Calculated properties

- Fe4Co2PtNi in C2/m: DFT-PBE mean atomic volume 12.1 Å3/atom